Calculated properties

compound	symmetry	system	theory	lowest static optical phonon frequency at Γ (SCPH, ML potential, 300 K) [1/cm]
Ca$_3$BN$_3$	#123	temperature: 300	PET-MAD, anharmonic (SCPH), static frequency at 300 K, on a structure that the potential relaxed and DFT didn't	115